Task: estimate the HSE06 on r2SCAN geometries result for a Zn atom (bonded to 4 O; to 3 O without the defect; 2.86 Å from the defect) at interstitial H (charge +1; as a hydroxyl; nearest metals In at 2.7 Å, In at 2.8 Å, Zn at 2.9 Å, In at 3.2 Å and In at 3.6 Å) in low-density non-crystalline InGaZnO4 (mass density 4.75 g/cm³) (remark: such values missed their lab check; a learned potential made the glass; includes a lasting rearrangement of the glass).
Answer: QCC C_Q for Zn-67 40.3 MHz